Calculated properties

crystal; symmetry; system; functional; WF [eV]; experimental value
V3B4; Immm, orthorhombic; (0 0 1) surface; r2SCAN; 3.93; -
TaPd2; I4/mmm; (103) surface; r2SCAN; 4.74; -
Sc3C2; C2/m; (30-1) surface; r2SCAN; 3.47; -
RuSO4; Cmcm, orthorhombic; (2 0 1) surface; r2SCAN; 5.61; -
KGd2H2S2; I4/mmm; (001) surface; r2SCAN; 2.25; -
TaScB3; Cmcm, orthorhombic; (1 3 1) surface; r2SCAN; 4.04; -
cubic titanium monocarbide; -; (1 0 0) surface; r2SCAN; 4.61; work function 3.8 eV ((100) face)
Ni2B; Cmce; (111) surface, no spin; r2SCAN; 4.74; -
Sc5Ge3; P6_3/mcm, hexagonal; (11-22) surface; r2SCAN; 3.52; -
AgTe; Pmmn, orthorhombic; (0 0 1) surface; r2SCAN+D4; 5.06; -
Cu5Zn8; I-43m; (100) surface; r2SCAN; 4.52; -
AlNi5Ge; P4/mmm, tetragonal; (0 0 1) surface; r2SCAN; 4.97; -